Computed values

Experimentally, In3La (Pm-3m) has a formation enthalpy of -49.94 kcal/mol, or -0.5414 eV/atom (AuCu3 type, 298 K, DTA).
Q: What does r2SCAN give for In₃La (space group Pm-3m)?
A: The enthalpy of formation is -0.6 eV atom⁻¹.

Task: estimate the r2SCAN result for CoNaAs (space group P4/nmm).
Answer: enthalpy of formation -0.3 eV atom⁻¹

Q: What does r2SCAN give for ScKCs₂F₆ (space group Fm-3m)?
A: The enthalpy of formation is -3.6 eV atom⁻¹.

Q: What does r2SCAN give for Li15Cu8Sn6 (space group Fm-3m)?
A: The enthalpy of formation is -0.1 eV atom⁻¹.

Q: What does PBEsol give for Ga₃Hg (space group R-3m)?
A: The enthalpy of formation is 0.0 eV atom⁻¹.

Task: estimate the r2SCAN result for KCs₂Sb (space group F-43m).
Answer: enthalpy of formation -0.5 eV atom⁻¹

Task: estimate the r2SCAN result for LaAgF4 (space group P21/m).
Answer: enthalpy of formation -3.4 eV atom⁻¹

Q: What does r2SCAN give for BeOHF (space group C2)?
A: The enthalpy of formation is -2.4 eV atom⁻¹.

In the lab, CrK2O4 (Pnma) shows a formation enthalpy of -1403.7 kJ/mol (298 K).
Q: What does r2SCAN give for tarapacaite (CrK₂O₄)?
A: The enthalpy of formation is -2.1 eV atom⁻¹.

Task: estimate the r2SCAN result for Sn₄RaCs (space group F-43m).
Answer: enthalpy of formation -0.3 eV atom⁻¹

Q: What does r2SCAN give for RaLiCl₃ (space group I4/mcm)?
A: The enthalpy of formation is -2.6 eV atom⁻¹.

Q: What does r2SCAN+rVV10 give for GaGeTe (space group P-3m1)?
A: The enthalpy of formation is -0.3 eV atom⁻¹.